Simulation summary

Task: estimate the r2SCAN on HSE06 geometries result for Ir_Zr in monoclinic zirconium dioxide (space group P2_1/c) (charge -2, spin 1/2, about C1 symmetry, nucleus: Zr with 7 O at 2.05 to 2.22 Å, 3.58 Å from the atom with the most spin) (remark: hardly checked against measurements for such a metal; this charge is never the stable one; the isotropic part is numerically unsure by about 3 MHz; the isotropic part lacks core polarization; in a test radical the isotropic part was over 25% off the all-electron value).
Answer: isotropic ⁹¹Zr HFCC -5.31 MHz